DFT results

| formula | symmetry | case | method | remark | result |
|---|---|---|---|---|---|
| Zr2NiSi3 | #69 | neutral Va_Si defect (site 2 of 2), 24-atom cell, from the pure elements | HSE06 | doubtful: it includes the strain energy of another functional's geometry | formation energy 2.21 eV |
| Mg3SnSTe3 | Cm | - | HSE06 | - | computed E_gap 0.55 eV |
| Pd5Au2Zn2 | #12 | (010) surface plane, 4.0 Å film | PBEsol | - | γ_surf 1.65 J/m² |
| Cu3Au-type PdCu3 | - | Ge_Cu defect, 1 in 24 | r2SCAN | - | unit-cell parameter a 3.681 Å; average bond length at the dopant site (12 nearest neighbors) 2.622 Å; change in cell volume per atom 0.671 % |
| HgZn2Te3 | #9 | (010) surface plane, 19.8 Å film | HSE06 | - | E_vac − E_CBM 3.87 eV |
| Ti12Al2SnPb | #156 | - | r2SCAN | - | density ρ 5.701 g/cm³; average nearest-neighbour interatomic distance 2.851 Å; unit-cell parameter a 5.839 Å; lattice parameter c 9.414 Å; average distance between Sn and its 12 nearest neighbours 2.924 Å; average distance between Pb and its 12 nearest neighbours 2.935 Å |
| Ti2PtPdGa2 | #187 | Pb_Ga defect (next to 3 Pd, 2 Pt and 6 Ti), 1 in 12 | r2SCAN | - | unit-cell parameter a 4.405 Å; lattice parameter c 5.517 Å; average bond length at the dopant site (11 nearest neighbors) 2.872 Å; change in cell volume per atom 2.122 % |
| monoclinic NaOH | - | neutral Va_O defect, 24-atom cell, from the pure elements | rSCAN | doubtful: it includes the strain energy of another functional's geometry | formation energy 3.84 eV |
| GaSe | #187 | Pb_Se defect (site 2 of 2), 1 in 16 | PBEsol | doubtful: it includes the strain energy of another functional's geometry | substitution energy 2.51 eV |
| AlCl3 | - | Pb_Al defect in a sheet, 1 in 8 | LDA | - | workfunction 6.86 eV |
| CaTiF6 | R-3 | - | PBEsol | - | unit-cell parameter a 5.780 Å; lattice parameter c 14.27 Å |
| monoclinic ScOF | #14 | (010) surface plane, 10.2 Å film | PBEsol | - | γ_surf 2.05 J/m² |